HSE03 run on MgInAlSe3S in P1 (remark: doubtful: it includes the strain energy of another functional's geometry) finished: energy of mixing ΔE_mix (reference states: MgInAlSe4 and MgInAlS4, both in space group I-4) = 2.513 meV atom⁻¹